* Pt-Pd compound Pt<sub>2</sub>Pd in I4/mmm, tetragonal: PBEsol+DMFT largest local d moment surviving at long times in the paramagnet 0.084 μB, maximum equal-time d-shell moment 0.766 μB
* Mn-Au-Ag compound MnAu<sub>12</sub>Ag<sub>3</sub> in P4/mmm, tetragonal: PBEsol+DMFT (remark: doubtful: differences from other cells or methods may come from unequal k-meshes, smearings or other settings) largest local d moment surviving at long times in the paramagnet 3.895 μB, maximum equal-time d-shell moment 3.965 μB